Computed values

We ran r²SCAN on Mn$_2$FeSe$_3$ in P4/nmm and found that its net magnetic moment is 0.0 μB/atom.
When GeReO$_4$ in Cmmm is calculated with r²SCAN, the net magnetic moment is 0.0 μB/atom.
When NbGe5 in P2/c is calculated with r²SCAN, the net magnetic moment is 0.0 μB/atom.
When AuGaTiS$_4$ in P6$_3$mc is calculated with r2SCAN+rVV10 (remark: the magnetic order is undecided), the net magnetic moment is 0.0 μB/atom.
We ran r²SCAN on CoTa$_2$O$_7$ in I$\bar{4}$m2 (remark: the magnetic order is undecided) and found that its net magnetic moment is 0.1 μB/atom.
We ran r2SCAN+U on Lu$_2$VO$_5$ in I$\bar{4}$ and found that its net magnetic moment is 0.1 μB/atom.
We ran r2SCAN+U on Au$_5$VO$_4$ in I$\bar{4}$ and found that its net magnetic moment is 0.0 μB/atom.
When BaGeP$_3$ in Cmcm is calculated with r²SCAN, the net magnetic moment is 0.0 μB/atom.
When Sr$_2$LaSi in Pnma is calculated with r²SCAN, the net magnetic moment is 0.0 μB/atom.
When Al$_3$Si$_4$Sb$_3$ in P1 is calculated with r2SCAN+rVV10, the net magnetic moment is 0.0 μB/atom.
We ran r2SCAN+rVV10 on YPd$_3$Bi$_3$ in P6$_3$mc and found that its net magnetic moment is 0.0 μB/atom.
When LiBe$_4$H$_5$(BH$_4$)$_4$ in P$\bar{4}$ is calculated with r²SCAN, the net magnetic moment is 0.0 μB/atom.
When ZrFe$_2$Cu in P$\bar{4}$m2 is calculated with r²SCAN (remark: the magnetic order is undecided), the net magnetic moment is 1.0 μB/atom.
We ran r²SCAN on InGa(BO3)2 in R-3 and found that its net magnetic moment is 0.0 μB/atom.
We ran r²SCAN on Li$_2$Ti$_2$VN$_5$ in P$\bar{3}$m1 and found that its net magnetic moment is 0.0 μB/atom.
We ran r²SCAN on ZrFeRu$_2$B$_4$ in P$\bar{6}$m2 (remark: the magnetic order is undecided) and found that its net magnetic moment is 0.6 μB/atom.
We ran r2SCAN+rVV10 on MoSbO$_5$ in Pc and found that its net magnetic moment is 0.0 μB/atom.
When antiperovskite Mg$_3$SbN is calculated with r2SCAN+rVV10, the net magnetic moment is 0.0 μB/atom.
We ran r²SCAN on Ti$_4$MnGaAl$_2$ in P4/mmm and found that its net magnetic moment is 0.0 μB/atom.
We ran r²SCAN on Fe2Al2Ge in I4/mmm and found that its net magnetic moment is 0.0 μB/atom.
We ran r²SCAN on tetragonal Mn3Ge in I4/mmm and found that its net magnetic moment is 0.3 μB/atom. Experiment gives it a saturation moment per atom of 0.23 μB (D0_22, 298 K, composition Mn3.4Ge).
We ran r²SCAN on Ti$_3$Ag$_2$Ge$_3$ in Cmcm (remark: the magnetic order is undecided) and found that its net magnetic moment is 0.0 μB/atom.
When GaSb$_3$O$_6$ in P$\bar{3}$ is calculated with r2SCAN+rVV10, the net magnetic moment is 0.0 μB/atom.
When sulvanite-type Cu$_3$TaSe$_4$ is calculated with r2SCAN+rVV10, the net magnetic moment is 0.0 μB/atom.
When Ge2Si3Se5 in P21 is calculated with r2SCAN+rVV10, the net magnetic moment is 0.0 μB/atom.
When SrAs$_3$ in C2/m is calculated with r2SCAN+rVV10, the net magnetic moment is 0.0 μB/atom.
We ran r2SCAN+rVV10 on Mg$_2$NiP$_2$ in I4/mmm and found that its net magnetic moment is 0.0 μB/atom.
When TeO$_2$ in P2$_1$/m is calculated with r2SCAN+D4, the net magnetic moment is 0.0 μB/atom.
We ran r²SCAN on Zn$_3$Mo$_2$N$_4$ in P3m1 and found that its net magnetic moment is 0.0 μB/atom.
When BiRuO$_4$ in Fdd2 is calculated with r²SCAN, the net magnetic moment is 0.0 μB/atom.
When Tl$_4$SnS$_3$ in Cm is calculated with r2SCAN+rVV10, the net magnetic moment is 0.0 μB/atom.
When TiTa2O7 in I-4m2 is calculated with r2SCAN+rVV10, the net magnetic moment is 0.0 μB/atom.